Calculated properties

Ga7AlAs8 (space group F-43m), Mn on Al's site, an ordered alloy
functional: r2SCAN meta-GGA
minimum Mn–As interatomic distance in charge state 0: 2.46 Å
Mn displacement from the ideal lattice site, charge state 0: 0.04 Å
minimum Mn–As interatomic distance in charge state -1: 2.48 Å
Mn displacement from the ideal lattice site, charge state -1: 0.03 Å